{"compound": "MnFe₃Co₂Ni₄", "space_group": "No. 25", "method": "PBEsol+DMFT", "largest lasting moment of a d shell in the paramagnet [μB]": 2.873, "largest instantaneous moment of a d shell [μB]": 3.257}
{"compound": "HfMoSe4", "space_group": "P-3m1", "method": "PBEsol+DMFT", "largest lasting moment of a d shell in the paramagnet [μB]": 0.342, "largest instantaneous moment of a d shell [μB]": 1.905, "mass enhancement of the quasiparticles": 1.239}
{"compound": "BaSrLiRuO₆", "space_group": "No. 216", "method": "PBEsol+DMFT", "largest lasting moment of a d shell in the paramagnet [μB]": 0.449, "largest instantaneous moment of a d shell [μB]": 1.743, "mass enhancement of the quasiparticles": 1.228}
{"compound": "MoAsF₆", "space_group": "No. 148", "method": "PBEsol+DMFT", "largest lasting moment of a d shell in the paramagnet [μB]": 2.888, "largest instantaneous moment of a d shell [μB]": 2.979}